Calculated properties

Crystal	Case	Functional	Remark	Result
amorphous SiO2 with 4.1 OH per nm²	reaction Ru(tmm)(CO)3 → Ru(tmm)(CO)2* + CO (Ru(tmm)(CO)3 = tricarbonyl(trimethylenemethane)ruthenium) at a full inhibitor layer of 2,2,6,6-tetramethyl-3,5-heptanedione (enol) (bound by Hthd + OH* → C11H19O2* + H2O; 1.4 per nm²), 1.45 nm² cell	ωB97M-V//r²SCAN+rVV10	not checked against measurements; an unconfirmed saddle; one patch of a glass that a learned potential made; the reference layer relaxed to a lower form; the slab has a lower form	transition-state energy referenced to the reactants at infinite separation 1.29 eV; reaction barrier from the adsorbed state 1.89 eV; shift of the transition-state energy by the inhibitor, inhibited less uninhibited surface, each at its best site 0.45 eV
β-Si3N4(0001) with 6.0 OH and 6.0 NH per nm²	reaction O-[C3H9Si]* + Ru(EtCp)2 → O-Ru(EtCp)* + [C3H9Si]EtCp (Ru(EtCp)2 = bis(ethylcyclopentadienyl)ruthenium) at a full inhibitor layer of (dimethylamino)trimethylsilane (bound by SiMe3(NMe2) + H* → SiC3H9* + C2H7N; 2.0 per nm²), 1.50 nm² cell	rev-vdW-DF2//r²SCAN+rVV10	not checked against measurements; from a constrained structure, not a true saddle; the slab has a lower form	transition-state energy referenced to the reactants at infinite separation 4.75 eV; reaction barrier from the adsorbed state 5.31 eV
hydroxylated (-111) surface of monoclinic ZrO₂, with 4.5 bridging OH groups per nm²	reaction O-H* + Ru(EtCp)2 → O-Ru(EtCp)* + EtCpH (Ru(EtCp)2 = bis(ethylcyclopentadienyl)ruthenium) at a full inhibitor layer of butanethiol (bound by BuSH + OH* → C4H9S* + H2O; 3.0 per nm²), less one molecule per cell,, 1.33 nm² supercell	optB88-vdW//r²SCAN+rVV10	not checked against measurements; from a constrained structure, not a true saddle	transition-state energy referenced to the reactants at infinite separation 1.14 eV; reaction barrier from the adsorbed state 2.48 eV; shift of the transition-state energy by the inhibitor, inhibited less uninhibited surface, each at its best site 0.61 eV
clean Ru(0001) surface	reaction Ru(EtCp)2 → C14H17Ru* + H* (by C-H scission; Ru(EtCp)2 = bis(ethylcyclopentadienyl)ruthenium) at a full inhibitor layer of benzenethiol (bound by PhSH → C6H5* + S* + ½ H2; 1.9 per nm²), less one molecule per cell,, 1.57 nm² supercell	rev-vdW-DF2//r²SCAN+rVV10	not checked against measurements; an unconfirmed saddle; the inhibitors move aside, over an unknown barrier	transition-state energy referenced to the reactants at infinite separation -0.16 eV; reaction barrier from the adsorbed state 1.16 eV; shift of the transition-state energy by the inhibitor, inhibited less uninhibited surface, each at its best site 1.68 eV
bare TiN(100)	reaction [C6H5N]H* + MoCp2H2 → [C6H5N]MoH(C5H5)2* + H2 (MoCp2H2 = bis(cyclopentadienyl)dihydridomolybdenum) at a full inhibitor layer of aniline (bound by aniline → C6H6N* + ½ H2; 4.5 per nm²), less one molecule per cell,, 1.78 nm² cell	r²SCAN+rVV10	not checked against measurements; a higher saddle may lie on the way; a spectator ligand has slipped on or left its metal; an unconfirmed saddle	transition-state energy referenced to the reactants at infinite separation 3.22 eV; reaction barrier from the adsorbed state 3.74 eV
clean Cu(111) surface	reaction [C5H9O2]* + HfCp(NMe2)3 → NMe2* + [C5H9O2]Hf(C5H5)(NMe2)2* (HfCp(NMe2)3 = (cyclopentadienyl)tris(dimethylamido)hafnium) at a full inhibitor layer of pivalic acid (bound by tBuCOOH → C5H9O2* + ½ H2; 3.4 per nm²), 1.48 nm² supercell	optB88-vdW//r²SCAN+rVV10	not checked against measurements; a higher saddle may lie on the way; a surface atom is drawn up, over an unknown barrier; an unconfirmed saddle	transition-state energy referenced to the reactants at infinite separation 1.46 eV; reaction barrier from the adsorbed state 2.30 eV
OH-terminated amorphous HfO₂ (6.7 OH nm⁻²)	reaction [C4H9S]* + Ru(EtCp)2 → EtCp* + [C4H9S]Ru(EtCp) (Ru(EtCp)2 = bis(ethylcyclopentadienyl)ruthenium) at a full inhibitor layer of butanethiol (bound by BuSH + OH* → C4H9S* + H2O; 3.3 per nm²), less one molecule per cell,, 1.19 nm² supercell	ωB97M-V//r²SCAN+rVV10	not checked against measurements; a lower path may exist; from a constrained structure, not a true saddle; one patch of a glass that a learned potential made; the constraint may raise the top; the true top may be higher	transition-state energy referenced to the reactants at infinite separation 2.88 eV; reaction barrier from the adsorbed state 4.07 eV
OH-terminated amorphous Al₂O₃ (7.2 OH nm⁻²)	reaction O-H* + MoO2Cl2 → O-MoO2Cl* + HCl at a full inhibitor layer of (diethylamino)trimethylsilane (bound by SiMe3(NEt2) + H* → SiC3H9* + C4H11N; 2.7 per nm²), less one molecule per cell,, 1.11 nm² supercell	ωB97M-V//r²SCAN+rVV10	not checked against measurements; one patch of a glass that a learned potential made; the slab has a lower form	transition-state energy referenced to the reactants at infinite separation 0.04 eV; reaction barrier from the adsorbed state 1.30 eV; E(adsorbed products) − E(separated reactants) -0.67 eV; reaction energy from the separated reactants to the separated products -0.31 eV
bare W(110)	reaction [S]* + SiH(NMe2)3 → NMe2* + [S]SiH(NMe2)2* (SiH(NMe2)3 = tris(dimethylamino)silane) at a full inhibitor layer of butanethiol (bound by BuSH → C4H9* + S* + ½ H2; 2.7 per nm²), 1.48 nm² cell	optB88-vdW//r²SCAN+rVV10	not checked against measurements; an unconfirmed saddle	transition-state energy referenced to the reactants at infinite separation 1.81 eV; reaction barrier from the adsorbed state 2.90 eV
clean Mo(110) surface	reaction MoO2Cl2 → MoOCl2* + O* at a full inhibitor layer of CF3COOH (bound by CF3COOH → C2OF3* + O* + ½ H2; 3.9 per nm²), 1.54 nm² supercell	rev-vdW-DF2//r²SCAN+rVV10	not checked against measurements; its electronic state is in doubt	transition-state energy referenced to the reactants at infinite separation -1.11 eV; reaction barrier from the adsorbed state 0.33 eV; shift of the transition-state energy by the inhibitor, inhibited less uninhibited surface, each at its best site 3.54 eV